Calculated properties

Compound; Symmetry; System; Functional; Remark; Result
RbLaAl2Ge2; Pmm2; with the lattice vectors of CsLaAl2Ge2; LDA; -; electronic DOS in a window of about ±0.2 eV centered on the Fermi energy 0.532 states/eV per atom
SrRu2PbO6; P4/mmm; at 2 GPa; WC; -; electronic DOS in a window of about ±0.2 eV centered on the Fermi energy 1.022 states/eV per atom
NiSi2 (nickel disilicide); Fm-3m; +2.4% [001] uniaxial strain; PBE; -; "electronic DOS in a window of about ±0.2 eV centered on the Fermi energy 0.304 states/eV per atom; mean magnitude of the group velocity on the Fermi surface 6.781 10⁵ m/s; ΔE vs. the undeformed cell 1.890 meV atom⁻¹; tension-positive uniaxial stress 1.905 GPa"
ZrNb7; P2/m; -2.25% biaxial strain parallel to (100), zero out-of-plane strain; PBE; -; electronic DOS in a window of about ±0.2 eV centered on the Fermi energy 1.461 states/eV per atom
CuBiOTe; P4/nmm; biaxially strained by +1% in the (100) plane; optB88-vdW; doubtful; electronic DOS in a window of about ±0.2 eV centered on the Fermi energy 0.092 states/eV per atom
NbAg; P4/mmm; biaxially strained by +1.5% in the (001) plane; PBE; -; "electronic DOS in a window of about ±0.2 eV centered on the Fermi energy 0.978 states/eV per atom; mean magnitude of the group velocity on the Fermi surface 5.278 10⁵ m/s"
VNbCSi; R3m; biaxially strained by -1% in the (0001) plane; PBE; -; "electronic DOS in a window of about ±0.2 eV centered on the Fermi energy 0.931 states/eV per atom; mean magnitude of the group velocity on the Fermi surface 3.371 10⁵ m/s; ΔE vs. the undeformed cell 2.209 meV atom⁻¹; mean in-plane stress σ_∥ (positive = tensile) -2.443 GPa"
Pb2BiAsS6; C2/m; -; LDA; -; electronic DOS in a window of about ±0.2 eV centered on the Fermi energy 0.613 states/eV per atom
HfCrC; P3m1; on the lattice of HfMoC; r2SCAN; -; "electronic DOS in a window of about ±0.2 eV centered on the Fermi energy 0.393 states/eV per atom; mean magnitude of the group velocity on the Fermi surface 2.877 10⁵ m/s; spin polarization around the Fermi energy -45.49 %; maximum site-projected spin moment 2.382 μ_B"
ScRuGe; P-62m; -; PBE; -; electronic DOS in a window of about ±0.2 eV centered on the Fermi energy 0.325 states/eV per atom
Ru6GeSn; R-3m; -; PBEsol; -; "electronic DOS in a window of about ±0.2 eV centered on the Fermi energy 1.133 states/eV per atom; spin polarization around the Fermi energy 1.44 %; maximum site-projected spin moment 0.679 μ_B"
Heusler MnNi2Al; -; -; LDA; -; "electronic DOS in a window of about ±0.2 eV centered on the Fermi energy 0.736 states/eV per atom; mean magnitude of the group velocity on the Fermi surface 3.716 10⁵ m/s; spin polarization around the Fermi energy -33.71 %; maximum site-projected spin moment 2.994 μ_B"
Sr2ZnReO6; Fm-3m; -; PBE; -; "electronic DOS in a window of about ±0.2 eV centered on the Fermi energy 0.414 states/eV per atom; spin polarization around the Fermi energy 91.32 %; maximum site-projected spin moment 0.750 μ_B"
MgY2C2; P-6m2; -; r2SCAN; doubtful; electronic DOS in a window of about ±0.2 eV centered on the Fermi energy 0.055 states/eV per atom
Li2BiPO6; P4/m; at 6 GPa; optB88-vdW; -; electronic DOS in a window of about ±0.2 eV centered on the Fermi energy 0.526 states/eV per atom
α-NiS; P63/mmc; +1% biaxial strain in the (0001) plane; rSCAN; -; "electronic DOS in a window of about ±0.2 eV centered on the Fermi energy 0.627 states/eV per atom; mean magnitude of the group velocity on the Fermi surface 3.533 10⁵ m/s; ΔE vs. the undeformed cell 1.585 meV atom⁻¹; mean in-plane stress σ_∥ (positive = tensile) 2.321 GPa"
HfZrN2; P-6m2; -; r2SCAN; -; electronic DOS in a window of about ±0.2 eV centered on the Fermi energy 0.261 states/eV per atom
Cr4TiVC4; C2/m; with the lattice vectors of Cr4HfVC4; PBE; -; "electronic DOS in a window of about ±0.2 eV centered on the Fermi energy 0.844 states/eV per atom; spin polarization around the Fermi energy 36.09 %; maximum site-projected spin moment 0.795 μ_B"
HfZr2TiSi4; Pmm2; -; PW91; -; electronic DOS in a window of about ±0.2 eV centered on the Fermi energy 0.416 states/eV per atom
SnPbGe2; R3m; under uniaxial strain of +1% in the [0001] direction, other dimensions fixed; RPBE; -; "electronic DOS in a window of about ±0.2 eV centered on the Fermi energy 0.149 states/eV per atom; ΔE vs. the undeformed cell 0.747 meV atom⁻¹; tension-positive uniaxial stress 0.685 GPa"
MgAl5; P2/m; -; PBE+D3; doubtful: the k-mesh, or the interpolation on it, may be too coarse; electronic DOS in a window of about ±0.2 eV centered on the Fermi energy 0.369 states/eV per atom
TiMoN2; P-3m1; -; PBE; doubtful: the k-mesh, or the interpolation on it, may be too coarse; electronic DOS in a window of about ±0.2 eV centered on the Fermi energy 0.273 states/eV per atom
HgZnOS; P3m1; -; vdW-DF-cx; -; "electronic DOS in a window of about ±0.2 eV centered on the Fermi energy 0.172 states/eV per atom; mean magnitude of the group velocity on the Fermi surface 2.000 10⁵ m/s"
fcc copper; -; at 16 GPa; PBE+D3(BJ); -; "electronic DOS in a window of about ±0.2 eV centered on the Fermi energy 0.282 states/eV per atom; mean magnitude of the group velocity on the Fermi surface 11.18 10⁵ m/s"